- B4P3Sb (P3m1): rMS-RPBEl E_f -0.11 eV atom⁻¹
- YSc2In3 (No. 123): PBEsol E_f -0.51 eV atom⁻¹
- Mg2Zr2Au2AgZn (No. 115): PET-MAD-S 1.6 (machine-learned potential) E_f -0.42 eV atom⁻¹
- TlNa2CuO2 (No. 107): PBEsol E_f -0.95 eV atom⁻¹
- La2PdIrIn4 (No. 38): MACE-MPA-0 (machine-learned potential) E_f -0.64 eV atom⁻¹
- PbSiGe6 (No. 82): SCAN E_f 0.10 eV atom⁻¹
- LaS2 (No. 71): PET-OMat-S (machine-learned potential) E_f -1.85 eV atom⁻¹; vs measured: LaS2 (phase not stated): formation enthalpy -156.7 kcal/mol (298 K)
- SrPd4In (No. 216): PBEsol E_f -0.50 eV atom⁻¹
- Zn2As2O7 (No. 12): optB86b-vdW (remark: doubtful: it includes the strain energy of another functional's geometry) E_f -1.41 eV atom⁻¹
- LaAg2Au2 (Immm): r2SCAN E_f -0.46 eV atom⁻¹
- Rb2LaBiTe3S (Pm): LDA E_f -1.13 eV atom⁻¹
- YScAlN3 (No. 12): r2SCAN+SOC E_f -1.67 eV atom⁻¹
- LuCuSe2 (Pnma): PBEsol E_f -1.15 eV atom⁻¹
- MgCd2SSe2 (No. 71): PBEsol E_f -0.75 eV atom⁻¹
- BaMgAu2Si2 (No. 164): MACE-MPA-0 (machine-learned potential) E_f -0.50 eV atom⁻¹
- YLu5WO12 (No. 1): r2SCAN+D3(BJ) (remark: doubtful: it includes the strain energy of another functional's geometry) E_f -3.65 eV atom⁻¹
- Na2AuCl (No. 225): rSCAN E_f -0.96 eV atom⁻¹
- NaBiSn2O6 (No. 44): PBEsol E_f -1.59 eV atom⁻¹
- Mg2Mn2S3Se (No. 160): r2SCAN+rVV10 (remark: not the ground state) E_f -1.34 eV atom⁻¹
- Ca3LaPd2Zn4 (No. 5): PBEsol E_f -0.46 eV atom⁻¹
- Hg3S2Te (P3m1): PBEsol+D3(BJ) E_f -0.19 eV atom⁻¹
- SnGe2SiO8 (No. 65): PBEsol E_f -1.95 eV atom⁻¹
- LiCa2Mg3Au6 (No. 65): MACE-MPA-0 (machine-learned potential) E_f -0.64 eV atom⁻¹
- Mo2RuNi (No. 25): r2SCAN E_f 0.06 eV atom⁻¹
- GaIn2P3 (No. 44): LDA E_f -0.28 eV atom⁻¹
- As2S5 (No. 43): PBEsol E_f -0.07 eV atom⁻¹; vs measured: As2S5 (amorphous): formation enthalpy -34.76 kcal/mol (298 K)
- BaSrAg2Te2F2 (No. 99): AM05 (remark: doubtful: it includes the strain energy of another functional's geometry) E_f -1.90 eV atom⁻¹
- PtCu6Zn (No. 123): r2SCAN E_f -0.12 eV atom⁻¹
- HgSc2Se4 (No. 111): mBEEF E_f -1.18 eV atom⁻¹
- LuTaSe4 (P2/c): HSE06 E_f -1.20 eV atom⁻¹
- K2NbO3F (I4mm): r2SCAN E_f -2.83 eV atom⁻¹
- ordered HgS0.25Te0.75 (No. 8): LDA (remark: doubtful: it includes the strain energy of another functional's geometry) E_f -0.12 eV atom⁻¹